Simulation summary

## cotunnite-type calcium dihydride, (010) slab, d_slab = 5.3 Å
PBE0@PBE results
computed band-gap energy: 4.73 eV

## InGa4P5 in R3m, (11-20) surface, 3.9 Å film
LAK results
remark: doubtful: it includes the strain energy of another functional's geometry
surface energy: 0.63 J/m²

## WZ gallium monoarsenide
DFT-HSE06 results
computed Eg^dir: 1.282 eV
measured: GaAs (zincblende, F-43m): band gap 1.43 eV

## face-centered cubic elemental cadmium
revPBE+D3(BJ) results
density of states within about 0.2 eV of the Fermi energy: 0.375 states/eV per atom

## W4BO in I-4m2
DFT (LDA) results
density of states within about 0.2 eV of the Fermi energy: 0.462 states/eV per atom

## LiYAlSi2 in Imm2, (100) surface, 6.0 Å film
PET-OMat-S (machine-learned potential) results
surface energy: 0.98 J/m²

## GaAlAs2 in P3m1, No. 156, (11-20) slab, d_slab = 8.0 Å
DFT-PBEsol results
mean NN distance: 2.433 Å
film thickness measured between the outermost atomic centers: 6.480 Å
minimum atomic pair distance r_min: 2.412 Å

## rutile MgF2 in P42/mnm, (001) surface, 6.0 Å film
DFT (LDA) results
surface energy: 1.20 J/m²

## SnTiO4 in I41md, (110) surface, 7.1 Å film
DFT-PBE results
electron affinity: 5.49 eV

## germanium, (001) slab, film thickness: 7.1 Å, termination: H
PBE+D3(BJ) results
electron affinity: 3.45 eV

## VMoN2 in P-6m2, No. 187, (11-20) slab, d_slab = 5.6 Å
PET-MAD-S 1.6 (machine-learned potential) results
surface energy: 2.43 J/m²

## Nb4CN2 in I4/mmm, No. 139, (100) slab, d_slab = 8.9 Å
DFT-PBE results
surface energy: 1.61 J/m²

## In3GaTe2Se2 in P3m1
PBE+D3(BJ) results
computed energy separation between the highest filled and lowest empty states: 0.110 eV

## 4H hexagonal metallic silver, (0001) slab, d_slab = 16.3 Å
DFT-PBEsol results
remark: doubtful: the k-mesh, or the interpolation on it, may be too coarse
density of states within about 0.2 eV of the Fermi energy: 0.292 states/eV per atom

## AgCuIn6 in C2/m, No. 12, (110) slab, d_slab = 7.8 Å
DFT-PBE results
surface energy: 0.32 J/m²

## Al2AsSb in R3m, (11-20) surface, 6.3 Å film
DFT-PBE results
E_vac − E_VBM: 5.07 eV